intermetallic La3Pt4Al4 (011) (Immm) / the study of a molecule's splitting in DFT (r²SCAN, on a path from the gas that only a learned potential relaxed) (remark: on (011)) / dissociative adsorption barrier of gas-phase H2S (r2SCAN) 0.00 eV
intermetallic LaNi3Zn2 (10-10) (P6/mmm) / the study of a molecule's splitting in DFT (r²SCAN, on a path from the gas that only a learned potential relaxed) (remark: on the LaNi side of (10−10)) / dissociative adsorption barrier of gas-phase H2S (r2SCAN) 0.00 eV
Ni3Ti-type TiPd3 (0001) / the study of a molecule's splitting in DFT (r²SCAN, on a path from the gas that only a learned potential relaxed) (remark: on the second side of (0001)) / dissociative adsorption barrier of gas-phase H2S (r2SCAN) 0.00 eV
Pd4Au3Zn (I4/mmm), (100) surface / r2SCAN (remark: on (100), with the saddle 0.53 eV below the gas) / dissociative adsorption barrier of gas-phase H2S (r2SCAN) 0.00 eV